Calculated properties

[r2SCAN+rVV10 with HSE06 band edges] BaSnO3(100) (Pm-3m) covered by CsPbF3(100) (Pm-3m), coincidence cell 2: valence-band edge of CsPbF3 above that of BaSnO3 = 0.909 eV, conduction-band edge of CsPbF3 above that of BaSnO3 = 1.09 eV
[r2SCAN+rVV10] BaSnO3(110) (Pm-3m) with a Zn3P2(100) (P42/nmc) overlayer, coincidence cell 2: separation work = 1.68 J/m^2, shortest distance across the interface = 1.87 Å, interface dipole potential = 0.507 eV
[r2SCAN+rVV10 with HSE06 band edges] ZrMo2(110) (Fd-3m) on BiVO4(010) (Pbcn) (remark: this method failed a lab check: a barrier's change between two metals on one substrate): electron Schottky barrier = 0.314 eV, hole Schottky barrier = 3.24 eV
[r2SCAN+rVV10 with HSE06 band edges] P63/mmc Mg(0001) on R-3m NaYS2(0001), fit 4 (remark: this method failed a lab check: a barrier's change between two metals on one substrate): electron Schottky barrier = 1.02 eV, hole Schottky barrier = 2.16 eV
[r2SCAN+rVV10] CdO(100) (Fm-3m) with a ZrS(001) (P4/nmm) overlayer: shortest distance across the interface = 1.90 Å, interface dipole potential = -0.454 eV
[r2SCAN+rVV10] SrMg2Sb2(10-11) (P-3m1) with a BaNiO3(10-10) (P63/mmc) overlayer, coincidence cell 2: separation work = 1.04 J/m^2, shortest distance across the interface = 2.04 Å, interface dipole potential = -1.30 eV
[r2SCAN+rVV10] MoO3(100) (Pnma) with a Zr5Si3(10-10) (P63/mcm) overlayer: shortest distance across the interface = 2.01 Å, interface dipole potential = -2.73 eV
[r2SCAN+rVV10 with HSE06 band edges] BaSnO3(110) (Pm-3m) covered by SrCl2(110) (Fm-3m), coincidence cell 2: valence-band edge of SrCl2 above that of BaSnO3 = -0.564 eV, conduction-band edge of SrCl2 above that of BaSnO3 = 3.50 eV
[DFT (r2SCAN)] (130)-oriented Y4TaN5 surface in I4, no. 79: work function φ = 1.67 eV
[r2SCAN+rVV10] Si(111) (Fd-3m) with a BeS(110) (F-43m) overlayer: shortest distance across the interface = 2.22 Å
[r2SCAN+rVV10 with HSE06 band edges] CoSi2(110) (Fm-3m) on BaMoO4(112) (I41/a), coincidence cell 2 (remark: this method failed a lab check: a barrier's change between two metals on one substrate): electron Schottky barrier = 1.30 eV, hole Schottky barrier = 4.22 eV
[r2SCAN+rVV10] GaGeTe(0001) (R-3m) with a PbS(100) (Fm-3m) overlayer, coincidence cell 2: separation work = 0.309 J/m^2, shortest distance across the interface = 3.61 Å, interface dipole potential = 0.00345 eV
[r2SCAN+rVV10] Mg2GeO4(110) (Fd-3m) with a NaBr(110) (Fm-3m) overlayer: separation work = 1.16 J/m^2, shortest distance across the interface = 2.22 Å, interface dipole potential = -0.250 eV
[r2SCAN+rVV10 with HSE06 band edges] Gd3NbO7(100) (Cmcm) covered by HfO2(110) (Pca21) (remark: 4f levels left out): valence-band edge of HfO2 above that of Gd3NbO7 = -0.767 eV, conduction-band edge of HfO2 above that of Gd3NbO7 = 1.01 eV
[r2SCAN+rVV10] Ca2Al2O5(110) (Ima2) with a MnTe(10-12) (P63/mmc) overlayer: separation work = 1.05 J/m^2, shortest distance across the interface = 1.92 Å, interface dipole potential = 0.969 eV
[r2SCAN+rVV10] Ru(0001) on BaSO4(001) (remark: this method failed a lab check: a work of adhesion's change between two substrates): ideal work of separation (W_sep) = 0.580 J/m^2, W_adh (upper limit 2 × metal surface energy) = 0.580 J/m^2, angle of contact = 145 degrees
[r2SCAN with HSE06 band edges] interface between LaSi and AlGaAs2(001) (remark: this method failed a lab check: a barrier's change between two contacts on one III–V crystal; this method failed a lab check: a barrier's change between two nitrides or other such compounds on Si or Ge): electron Schottky barrier = 0.505 eV, hole Schottky barrier = 1.23 eV
[r2SCAN+rVV10] Ti2AlN(0001) (P63/mmc) with a V2AlC(0001) (P63/mmc) overlayer: separation work = 5.60 J/m^2, shortest distance across the interface = 2.88 Å, ΔΦ (V2AlC relative to Ti2AlN) = -0.0819 eV
[r2SCAN+rVV10 with HSE06 band edges] CuInSe2(110) (I-42d) covered by NbFeSb(110) (F-43m): valence-band edge of NbFeSb above that of CuInSe2 = 0.658 eV, conduction-band edge of NbFeSb above that of CuInSe2 = 1.17 eV
[r2SCAN+rVV10 with HSE06 band edges] Ag(111) (Fm-3m) on HfO2(110) (Fm-3m), coincidence cell 2 (remark: this method failed a lab check: a barrier's change between two metals on one substrate): electron Schottky barrier = 2.43 eV, hole Schottky barrier = 3.00 eV
[r2SCAN+rVV10 with HSE06 band edges] BaCu2Se2(101) (Pnma) covered by Ge(111) (Fd-3m), coincidence cell 2: valence-band edge of Ge above that of BaCu2Se2 = 0.649 eV, conduction-band edge of Ge above that of BaCu2Se2 = -0.370 eV
[r2SCAN+rVV10] Nb4AlC3(0001) (P63/mmc) with an YH2(111) (Fm-3m) overlayer: separation work = 2.39 J/m^2, shortest distance across the interface = 1.99 Å, ΔΦ (YH2 relative to Nb4AlC3) = -1.64 eV
[r2SCAN+rVV10] Fm-3m Pt(110) on Pnma FeB(210), fit 3: separation work = 4.13 J/m^2, shortest distance across the interface = 2.09 Å, ΔΦ (Pt relative to FeB) = 0.337 eV
[r2SCAN+rVV10] Mg4Nb2O9(0001) (P-3c1) with a BaAl2O4(0001) (P6322) overlayer: separation work = 2.91 J/m^2, shortest distance across the interface = 2.09 Å, interface dipole potential = 0.902 eV